DFT results

At$_{6}$Li$_{2}$Pu [P$\bar{3}$1m] was studied in r²SCAN+rVV10, where its mean atoms-in-molecules (AIM) charge on Li equals 0.90 e, its mean atoms-in-molecules (AIM) charge on Pu equals 1.69 e and its mean atoms-in-molecules (AIM) charge on At equals -0.58 e.
Within r2SCAN, Mn$_{5}$Ta$_{4}$Zr [P4/mmm] is found to have a mean atoms-in-molecules (AIM) charge on Zr of 1.16 e, a mean atoms-in-molecules (AIM) charge on Ta of 0.72 e and a mean atoms-in-molecules (AIM) charge on Mn of -0.81 e.
Within r2SCAN, La2RuAg [P4/mmm] is found to have a mean atoms-in-molecules (AIM) charge on La of 1.21 e, a mean atoms-in-molecules (AIM) charge on Ru of -1.50 e and a mean atoms-in-molecules (AIM) charge on Ag of -0.93 e.
Ag$_{6}$Al$_{5}$Zn [C2/m] was studied in r2SCAN, where its mean atoms-in-molecules (AIM) charge on Ag equals -0.73 e, its mean atoms-in-molecules (AIM) charge on Zn equals 0.11 e and its mean atoms-in-molecules (AIM) charge on Al equals 0.86 e.